First-principles data

We ran DFT-PBE on Zr$_{3}$Co$_{2}$Ge$_{3}$ (Cmcm) and found that its a is 3.921 Å, its b-axis length is 10.20 Å and its lattice constant c is 13.23 Å.

When ZrTi5C2N2 (C2) is calculated with GFN1-xTB (tight binding), the G$_{H}$ is 78.77 GPa, the Young's modulus E in the Hill approximation is 209.4 GPa, the isotropic Poisson ratio (VRH) is 0.329, the v$_{L}$ (polycrystal) is 7.500 km/s, the polycrystalline shear wave velocity is 3.787 km/s and the Debye temperature derived from elastic moduli is 558.9 K.

We ran LDA (VWN) on Sc$_{2}$RuBiO$_{6}$ (R3) (remark: doubtful: the smearing may have much effect on the result) and found that its net magnetic moment μ is 0.10 Bohr magnetons per atom.

We ran PET-OMAD-S (machine-learned potential) on ZrVRe (Imma) and found that its formation energy per atom is -0.31 eV atom⁻¹.

When layered lithium cobalt dioxide (ε_biax = -1.5% in the (11-20) plane, all other strains zero) is calculated with GLLB-SC, the computed lowest direct bandgap is 2.616 eV.

We ran DFT-PBEsol on AlB2P2As (Imm2) and found that its volume is 14.9 Å^3/atom.

When Eu2GaAl3 (R-3m) (-0.75% biaxial strain in the (0001) plane) is calculated with DFT-PBE, the net magnetic moment μ is 2.32 Bohr magnetons per atom.

When Sn5Si3 (P3m1) is calculated with GFN1-xTB (tight binding), the volume is 29.2 Å^3/atom.

When 2H-WSe$_{2}$ (ε$_{biax}$ = -1% in the (0001) plane) is calculated with PBE+D3(BJ), the total (electronic + ionic) dielectric constant is 13.3. In the lab, unstrained WSe2 (P63/mmc) shows a static permittivity of 9 (along c).

When ordered GaTe$_{0.75}$Se$_{0.25}$ (P3m1) is calculated with r2SCAN+D3(BJ), the volume is 29.0 Å^3/atom.

We ran DFT (LDA) on HfGeO4 (Cmmm) and found that its hole effective mass (harmonic mean over directions) is 1.685 m_0.

We ran DFT-r2SCAN on CsFeRhF6 (Imma) and found that its computed k-mesh bandgap (can be wider than the actual bandgap, values under 0.1 eV given as 0) is 0.00 eV.